Simulation summary

(111)-oriented bixbyite In2O3 with 6.8 oxygen atoms per nm² of its clean surface exchanged for chlorine at 2 Cl per O, reaction O(surface) + 2 HCl(g) → 2 Cl(surface) + H2O(g), 1.78 nm² surface cell by r2SCAN+rVV10 (remark: not checked against measurements; a rebuilt layer, which a real surface needn't reach) => mean differential reaction energy over the range from zero to this coverage -1.64 eV, mean energy change of the reaction on going from 5.1 nm⁻² to this coverage -0.70 eV
silicon (100)-(2×1) with a single fluorine on each dimer atom, etch step (*Ge)(*Si)SiF2 + F(g) → (*Si)SiF3 + *Ge• (F• breaking the Si-Ge back bond, from the Si side; once the site has reacted with 1 F2; Ge in place of one of the site's Si neighbours), 1.18 nm² surface cell by r2SCAN+rVV10 (remark: the path was followed in a higher electronic state) => bond distance of the new Si–F bond in the final state 1.58 Å
Ir-site Mn at the [1-10] symmetric tilt Σ3 (112) grain boundary in CsCl-type IrAl, one impurity atom per 0.88 nm² by RPBE (remark: not checked against measurements) => segregation energy at the most stable site, relative to a substitutional site in bulk IrAl (negative = favorable segregation) 0.50 eV
the gas-phase addition WOF4 + HCl → W(OH)ClF4 by transition-state theory with Eckart tunneling on CCSD(T)//ωB97X-D3(BJ) (remark: not checked against measurements; may be far slower at low pressure; its basis overbinds saddles with such heavy atoms, so the barrier is probably too low) => base-10 logarithm of the limiting high-pressure rate constant k∞ in cm³ molecule⁻¹ s⁻¹ at 100 °C -26.1, base-10 logarithm of the limiting high-pressure rate constant k∞ in cm³ molecule⁻¹ s⁻¹ at 200 °C -23.4, base-10 logarithm of the limiting high-pressure rate constant k∞ in cm³ molecule⁻¹ s⁻¹ at 300 °C -21.6, base-10 logarithm of the limiting high-pressure rate constant k∞ in cm³ molecule⁻¹ s⁻¹ at 400 °C -20.3
Cu(111) clean surface, reaction AlMe3 → AlMe2* + Me* (dissociative adsorption), 0.88 nm² surface cell by r2SCAN+rVV10 => Bader net atomic charge on the reacting Al atom, transition state 2.11 e, Bader net atomic charge on the reacting C atom, transition state -0.39 e
non-crystalline Zn2SiO4, reaction Si-O + H2O → Si-OH + H-O of one molecule with one Si-O bond, at one Si–O–Zn linkage of 145° chosen for a low-energy product, scissile bond 1.59 Å, 4 O around the attacked Si, 1 Si and 1 Zn around the leaving O by r2SCAN+rVV10 (remark: a learned potential made the glass) => calculated E_LUMO − E_HOMO at Γ for the starting cell without the molecule 2.74 eV
an O vacancy with added N near the interface of amorphous HfO2 on amorphous InGa3Zn2O8, 6.3 Å into the amorphous InGa3Zn2O8 from interface 1 by HISS (remark: one site in one model; not checked against measurements) => binding energy of N relative to a free N atom (positive if bound), charge state +1 before and after binding 4.28 eV, binding energy of N relative to a free N atom (positive if bound), charge state 0 before and after binding 3.96 eV, E_bind of N (isolated-atom reference, positive = stable against loss of the atom), EF at the amorphous InGa3Zn2O8 CBM 5.45 eV
intermetallic RuAl [Pm-3m, #221], free-standing 0.45 nm thick (100) film, 3 atomic layers, Al-terminated on both sides, T = 300 K, transport along [011] by RPBE on rescaled r2SCAN geometries (remark: not checked against measurements) => ballistic conductance normalised to width 3.22 G₀/nm, ballistic electrical conductance divided by cross-section area 0.550 ×10¹⁵ S/m², area-normalized ballistic conductance relative to bulk 0.414, conductivity normalised by its bulk value at the same constant τ 0.359, ratio of majority-spin to total ballistic conductance 75 %
gas-phase ion-pair formation e⁻ + Cu(CO)2 → Cu(CO)⁻ (as loosely held pieces) + CO⁺ + e⁻ by CCSD(T)//ωB97X-D3(BJ) (remark: not checked against measurements; a ground state's spin is unsure) => thermochemical threshold at 0 K 14.31 eV
amorphous InGaZnO4 with a surface OH density of 6.9 nm⁻², surface O atom (bonded to H and Ga, and to Zr of the adsorbate; donating an H bond to O; 0.5 Å below the adsorbate-free surface's top heavy atom) beside reacted ZrCp(NMe2)3 (turned into C11H24N3Zr (with H from the slab, on Ga and O)), surface coverage 0.86 nm⁻² by PBEsol ΔSCF on r2SCAN+rVV10 geometries (remark: its lab check passed, but had no case like this; one small patch, and a learned potential made the glass; the surface is metastable, as it has a lower form; other products may be lower) => O 1s BE (vs. E_vac of the adsorbate-free surface, one-point calibration to experiment) 536.51 eV, ΔBE(O 1s) vs. the substrate peak 1.86 eV
hexagonal La2O3, N-on-O substitution (NO), charge -1, on the O site with 4 La at 2.37 to 2.45 Å, atom: O with 6 La at 2.65 to 2.81 Å and 1 N at 3.24 Å, 3.2 Å from the defect by DFT (r2SCAN) => QTAIM atomic charge of O in the ground state -1.44 e, shift in the QTAIM atomic charge of O from its value in the defect-free crystal 0.00 e
amorphous In-Ga-Zn-O (In:Ga:Zn = 3:2:1), Ga atom (neighbours O at 1.83, 1.84, 1.86 and 1.88 Å; nearest metal Zn at 2.88 Å), defect-free, melt-quenched sample 1 by r2SCAN ΔSCF (remark: not checked against measurements; a learned potential made the glass) => gallium 2p core-level binding energy minus its mean value in the film without defects 0.05 eV
amorphous oxide of In and Zn in the atomic ratio 1:2, Zn atom (bonded to 5 O; 2.82 Å from the defect) at interstitial H (charge -1; as H on metal; nearest metals Zn at 1.6 Å, In at 2.3 Å, In at 2.5 Å, Zn at 2.8 Å and In at 3.1 Å) by HSE06 on r2SCAN geometries (remark: such values missed their lab check; a learned potential made the glass; the structure isn't a minimum in HSE06; usually not the lowest form at this charge; includes a lasting rearrangement of the glass) => ⁶⁷Zn quadrupole coupling constant (C_Q) 13.5 MHz
OH-terminated amorphous Ta2O5 (4.7 OH nm⁻²), full inhibitor layer of butylphosphonic acid (bound by BuPO3H2 + OH* → PC4H10O3* + H2O), 1.27 nm² surface unit cell, packing density 4.7 molecules/nm² by optB88-vdW//r2SCAN+rVV10 (remark: r2SCAN+rVV10 missed its lab check on layers' densities and losses; one patch of a glass that a learned potential made; sensitive to the site; the slab has a lower form) => average reaction energy per molecule -1.29 eV, reaction energy of putting back the most weakly held molecule -1.14 eV
HfO4Si [I41/amd, #141], B-vacancy pair (BSi–VO), most favourable atomic arrangement for each defect charge by hybrid DFT (HSE06) (remark: the supercell may bias an open shell's anisotropy; not checked against measurements) => P_min (q = 0), lowest principal value of the elastic dipole tensor Pij (P > 0 for expansion) -12.3 eV, median of the three elastic dipole tensor eigenvalues for the defect with charge 0 (positive when the crystal tends to expand) -7.8 eV, largest eigenvalue of the defect force-dipole tensor at charge 0 (positive when the defect expands the lattice) -3.2 eV
a free-standing (210) film of 7 cation layers cut from antipolar orthorhombic (Pbca) ZrO2, indexed on a 10.1 × 5.3 × 5.1 Å cell, bare by r2SCAN+rVV10 (remark: not checked against measurements) => effective coordination number in cation layer 1, counted from the surface with the higher vacuum level 4.6, effective coordination number in cation layer 2, counted from the surface with the higher vacuum level 6.6, effective coordination number in cation layer 3, counted from the surface with the higher vacuum level 6.8, effective coordination number in cation layer 4, counted from the surface with the higher vacuum level 6.8, effective coordination number in cation layer 5, counted from the surface with the higher vacuum level 6.9, effective coordination number in cation layer 6, counted from the surface with the higher vacuum level 6.7